## Sr6Te5Se (C2/m)
MACE-MPA-0 (machine-learned potential) results
B_0: 35 GPa

## Ir3Sn4 (R-3m)
DFT (PBEsol) results
B_0: 151 GPa

## CaMg6Zn6 (P6/mmm)
PET-OMAD-S (machine-learned potential) results
B_0: 51 GPa

## Ca2TaNb3Ru6 (I4mm)
DFT (r2SCAN) results
B_0: 141 GPa

## HfW3Mo4N8 (Pm)
PET-OMAD-S (machine-learned potential) results
B_0: 332 GPa

## TaNi4P2 (P42/mnm)
MACE-MPA-0 (machine-learned potential) results
B_0: 196 GPa

## Hf5MoN6 (P-62m)
PET-OMat-S (machine-learned potential) results
B_0: 261 GPa

## Pd6SiSb2 (P-62m)
DFT (PBEsol) results
B_0: 157 GPa

## RuCo4Ni3 (Pmm2)
DFT (PBEsol) results
B_0: 244 GPa

## MnFeCoPt (P4mm)
PET-OMat-S (machine-learned potential) results
B_0: 156 GPa

## ScSbS3 (P21/m)
HSE06+D3(BJ) results
B_0: 44 GPa

## Ti10Ga6C (P-31m)
hybrid DFT (HSE06) results
B_0: 137 GPa

## Hf6C5O (C2/m)
DFT (PBEsol) results
B_0: 245 GPa

## MgCd4Se2Te3 (Cm)
MACE-MPA-0+D3(BJ) (machine-learned potential) results
B_0: 42 GPa

## BaHBrCl (Pm)
DFT (PBEsol) results
B_0: 31 GPa

## Co2Pd3 (R-3m)
DFT (PBEsol) results
B_0: 213 GPa

## CaCu2Al (P63/mmc)
PET-OMAD-S (machine-learned potential) results
B_0: 53 GPa

## Ni3In2 (P63/mmc)
MACE-MPA-0 (machine-learned potential) results
B_0: 95 GPa

## Ba2SrGa (P4/mmm)
PET-OMAD-S (machine-learned potential) results
B_0: 14 GPa

## tetragonal silver thiogallate
DFT (r2SCAN) results
B_0: 69 GPa
measured: bulk modulus = 60 GPa (isothermal, static compression)

## β-manganese selenide
DFT (PBEsol) results
B_0: 40 GPa

## Y3Pd2Zn (P-3m1)
PET-MAD-S 1.6 (machine-learned potential) results
B_0: 75 GPa

## IrPdPtAgO6 (R3)
DFT (r2SCAN) results
B_0: 181 GPa

## MgHgTe2 (Pmn21)
DFT (r2SCAN) results
B_0: 39 GPa

## Pb6S5Te (P2/m)
MACE-MPA-0 (machine-learned potential) results
B_0: 46 GPa

## Si7C5Ge2 (I-4m2)
PET-OMAD-S (machine-learned potential) results
B_0: 158 GPa

## PdSe2 (Pa-3)
MACE-MPA-0 (machine-learned potential) results
B_0: 68 GPa

## Ti8In2N4SeS (Imm2)
PET-OMAD-S (machine-learned potential) results
B_0: 147 GPa

## Sr3SSe2 (Immm)
DFT (PBEsol) results
B_0: 48 GPa

## Ag7Au2 (C2/m)
DFT (r2SCAN) results
B_0: 113 GPa

## InAl2As2Sb (Cm)
PET-OMAD-S (machine-learned potential) results
B_0: 56 GPa

## YbHBr (P4/nmm)
hybrid DFT (HSE06) results
B_0: 13 GPa